Formula & Space group & Functional & Formation enthalpy [eV per atom] & measured \\
\hline
Cs₃LaI₄Br₂ & P4̄, no. 81 & r2SCAN meta-GGA & -1.9 & - \\
Li₄UO₅ (lithium uranium oxide) & I4/m, no. 87 & r2SCAN+U & -2.7 & formation enthalpy -2.7356 eV/atom (298.15 K, solution calorimetry) \\
Li₃IrSi (lithium iridium silicide) & R3m, no. 160 & r2SCAN meta-GGA & -0.5 & - \\
Ba₂Ge₂Se₅ & Pnma, no. 62 & r2SCAN+rVV10 & -1.3 & - \\
NaSn2Sb2 & R-3m & vdW-DF-cx & -0.2 & - \\
In₂TeSe₂ & Cc, no. 9 & r2SCAN+rVV10 & -0.6 & - \\
MgTlSb (magnesium thallium antimonide) & P6̄2m, no. 189 & r2SCAN meta-GGA & -0.2 & - \\
CaNiO₂ (calcium nickel oxide) & R3̄m, no. 166 & r2SCAN+U & -2.2 & - \\
La₃TaBi₂Sb₃ (lanthanum tantalum bismuth antimonide) & P6₃/mcm, no. 193 & r2SCAN+rVV10 & -1.0 & - \\
sodium aluminium sulfate & P4̄, no. 81 & r2SCAN meta-GGA & -1.9 & - \\
B1 thorium monoarsenide & - & r2SCAN+rVV10 & -1.6 & - \\
selenium & Pbca, no. 61 & rev-vdW-DF2 & 0.1 & Se (amorphous): formation enthalpy 5 kJ/mol (relative to trigonal Se) \\